At the r2SCAN level, bismuth incorporated on the niobium sublattice (Bi_Nb) (next to 6 N) in TaNb2CN2 in #156 (x_Bi = 25%) shows a density of electronic states g(E) within roughly 0.4 eV on either side of the Fermi level of 0.465 states/eV per atom. According to PW91, the SiGeO4(100) surface in #65 (12.3 Å slab) (remark: doubtful: it includes the strain energy of another functional's geometry) has an E_surf of 1.01 J m-2. According to r2SCAN, the NbRu2Al(110) surface in #225 (6.5 Å slab) has a ⟨d_NN⟩ of 2.599 angstrom, a geometric slab thickness excluding atomic radii of 4.535 angstrom and a separation of the closest pair of atoms of 2.555 angstrom. At the revPBE level, the PdAuSn8(010) surface in #21 (5.8 Å slab) (remark: doubtful) shows a density of electronic states g(E) within roughly 0.2 eV on either side of the Fermi level of 0.185 states/eV per atom. At the PET-OMat-S (machine-learned potential) level, Hf2ZrTi2N5 in #44 shows a Voigt–Reuss–Hill shear modulus of 140.6 GPa, a Young's modulus E in the Hill approximation of 355.0 GPa, a Poisson's ratio (Voigt–Reuss–Hill average) of 0.262, a speed of sound (longitudinal, polycrystalline) of 6.868 km/s, a polycrystalline transverse sound velocity of 3.898 km/s and a Debye temperature Θ_D from the average sound velocity of 579.9 K. At the PBEsol level, Al2Cu in #63 shows a density of electronic states g(E) within roughly 0.2 eV on either side of the Fermi level of 0.353 states/eV per atom. At the PBE+D4 level, the CdZn2S2Se(100) surface in #44 (6.0 Å slab) shows a calculated minimum direct energy gap of 1.876 eV. According to WC, HfNbN2 in #187 has a density of electronic states g(E) within roughly 0.4 eV on either side of the Fermi level of 0.353 states/eV per atom. At the LDA level, the PbSnSSe(11-20) surface in #160 (6.3 Å slab) shows a calculated band gap of 0.32 eV. At the PBE+D3(BJ) level, Mo3VS7Se in Cm shows an a-axis lattice constant of 24.59 angstrom, a unit-cell edge length b of 3.164 angstrom and a c of 5.481 angstrom. According to PBE+D3(BJ), a 2D slab of In2Sb2Se3Te3 in #8 (2 ML) has a calculated band gap of 0.36 eV. According to HSE06@PBE, the Li3AlGa2S3Se3(010) surface in #8 (5.5 Å slab) has a calculated minimum direct energy gap of 2.603 eV.